DFT results

Q: What does LC-ωPBE-D3(BJ)/SMD//B3LYP-D4 give for the hydrolytic cleavage of Si-O in Si(OH)3-OH facilitated by HF, in water (microsolvated by 3 extra waters, 1 mol/L etchant, associative route) (remark: this method missed its lab check; in ωB97M-V/SMD it lies below a neighboring minimum, so is no barrier from that side)?
A: The relative free energy of the second transition structure (H transfer) at 25 °C, with the sum of the isolated reactants set to zero is 76.3 kJ/mol, the relative Gibbs energy of the third transition state (hydrogen transfer, 25 °C, separated reactants = 0) is 75.6 kJ/mol and the ΔG‡ of TS4 measured from the separated reactants at 25 °C (Si–O scission and H transfer) is 66.8 kJ/mol.